Y3Pd2Zn9 (space group Immm) by r2SCAN, quasi-harmonic to first order => mean linear thermal expansion coefficient at 300 K from r2SCAN 16.5 ppm/°C, r²SCAN mean coefficient of linear thermal expansion (CLTE) between 300 and 1000 K 17.1 ppm/°C, thermodynamic Gruneisen parameter γth at T = 300 K from the r2SCAN meta-GGA 1.98, thermal pressure coefficient αK_T at 300 K calculated with r²SCAN 4.57 MPa/K
Al3PdNb2 (space group P63/mmc) by r2SCAN => ħω_p (r²SCAN) 2.86 eV, ρ(300 K) for 8 nm × 8 nm wire from r2SCAN 25.2 micro-ohm cm, phonon-limited electrical resistivity at 77 K from the Ziman formula 1.99 micro-ohm cm, Drude momentum relaxation time at T = 300 K calculated with r²SCAN 35.4 fs, temperature coefficient of the phonon-limited resistivity at 300 K in r2SCAN 0.386 % per K, resistivity anisotropy ρ_max/ρ_min (r2SCAN) 3.94
CuAg3S2 (space group I41/a) by r2SCAN => shear elastic modulus 10 GPa, Young's modulus 28 GPa
LaCoGe (space group P4/nmm) by r2SCAN => highest magnetic moment on any atom 1.48 μ_B, saturation magnetization 0.00 T, magnitude of the spin polarisation P at the Fermi energy 0.00 %
TaCu2LaBa2O8 (space group P4/mmm) by r2SCAN => calculated bandgap energy 0.48 eV
lead tetraborate (PbB4O7) (space group Pmn21) by r2SCAN => r2SCAN-BTE κl ∥ a at 300 K 6.41 W m-1 K-1, component of the lattice thermal conductivity tensor along b at 300 K (DFT-r2SCAN, BTE) 10.58 W m-1 K-1, κL along c at 300 K (r2SCAN-BTE) 9.94 W m-1 K-1, Λ at κ_cum/κL = 0.5 (r2SCAN phonon BTE, 300 K) 11.7 nm, average lattice thermal conductivity κL at 300 K without isotope scattering (Boltzmann transport equation, r2SCAN) 9.16 W m-1 K-1, four-phonon contribution to the total scattering rate of heat-carrying phonons at 300 K (BTE, r2SCAN) 11.4 %
Zn2Si2AsP3 (space group C2) by G0W0 from r2SCAN (with r2SCAN's spin-orbit coupling added) => calculated minimum direct band gap (G0W0+SOC) 2.03 eV, lowest direct bandgap relative to the fundamental bandgap (one-shot GW with spin-orbit interaction) 0.00 eV
Sc2NiAs (space group P21/m), (001) surface by r2SCAN+rVV10 => work function 2.69 eV
Au5Si2 (space group Cmcm) by r2SCAN, for the best-conducting or the mean polarisation (remark: above a zero of ε1 at 6.54 eV that is too damped to count) => ħω_p of the lowest plasmon (most conductive polarisation or polarisation average) 12.49 eV
Ni2SrAs2 (space group I4/mmm) by r2SCAN => shear elastic modulus 33 GPa, Young's modulus 85 GPa
pyrophanite (manganese(II) titanate) (space group R-3) by r2SCAN+U => calculated absorption onset offset E_onset − Eg 0.06 eV, optical anisotropy Δn (589 nm) 0.139, index of refraction at 589 nm 2.60; vs experimental value: size of the birefringence = 0.27 (pyrophanite, at 589 nm), refractive index = 2.481 (pyrophanite, single crystal, at 589 nm, in the basal plane, relative to air)
Sc4GeTe3 (space group P2/c) by r2SCAN => shear elastic modulus 41 GPa, Young's modulus 102 GPa
Ga2Au2Li (space group P-3m1) by r2SCAN+rVV10 => B0 87 GPa
V6Mg2Cu4O21 (space group P1) by r2SCAN+U => mean atomic volume 13.4 Å^3/atom
Na5AsSe4Br2 (space group Amm2), gap: G0W0 by G0W0 from r2SCAN => calculated Eg^dir (G0W0, no excitonic effects) 3.17 eV
C49 hafnium disilicide by isotropic Eliashberg theory in r2SCAN => isotropic Eliashberg Tc (r2SCAN) 0.0 K